Computed values

With DFT (PBEsol), we obtain for α-Ga4GeO8 (C2/m) (+3% uniaxial strain along [010], other dimensions held) an energy relative to the unstrained cell of 10.22 meV/atom and a uniaxial stress, positive in tension of 10.14 GPa.
Calculations on MgRh2CoC (P4/mmm, tetragonal) with rev-vdW-DF2 yield a volume of 12.3 Å³/atom.
Calculations on InAl5P2As4 (P3m1) (-1% biaxial strain in the (0001) plane) with r²SCAN+D3(BJ) yield an onset of strong absorption (10 per μm) of 3.048 eV, a reflectance at 589 nm of 28.04 %, a refractive index at 589 nm of 3.249, an extinction coefficient at 589 nm of 0.077, a refractive index at 193 nm of 1.539 and an extinction coefficient at 193 nm of 2.834.
With optPBE-vdW, we obtain for SrAg2SnS3Se (P1, triclinic) (ε_[010] = +1.5%, uniaxial) a volume of 25.8 Å³/atom.
Calculations on Ag7AuCd2Sb (Cm, monoclinic) (at the lattice parameters of Ag7AuGa2Sb) with DFT (PBEsol) yield a density of states within about 0.4 eV of the Fermi level of 0.262 states/eV per atom.
With HSE06 hybrid DFT, we obtain for SnPbGe4Si10 (Amm2, orthorhombic) (+1.5% biaxial (010) strain at constant perpendicular cell length) a calculated band gap of 0.91 eV.
Calculations on BaSrZn2 (R3m, rhombohedral) with WC (remark: without LO-TO splitting) yield a top optical phonon of 178 cm-1.
With SevenNet-0 (machine-learned potential), we obtain for Co2Pb3 (P-4c2) a volume of 20.5 Å³/atom.
With MACE-MPA-0+D3(BJ) (machine-learned potential), we obtain for CB4Cl6O (R3m, rhombohedral) (1 GPa) (remark: without LO-TO splitting) a top optical phonon of 2135 cm-1.
With BEEF-vdW, we obtain for NaHSe (sodium hydroselenide) (P21/m, monoclinic) an energy of formation of -0.58 eV/atom. In the lab, NaHSe (II, R-3m) shows a formation enthalpy of -0.402 eV/atom.
Calculations on Mg2HfBiO6 (R3, rhombohedral) (+2.4% biaxial (0001) strain at constant perpendicular cell length) with TASK yield a density of states within about 0.2 eV of the Fermi level of 0.478 states/eV per atom.
Calculations on SrIr2B2 (Fddd, orthorhombic) with DFT-LDA yield a density of states within about 0.2 eV of the Fermi level of 0.178 states/eV per atom.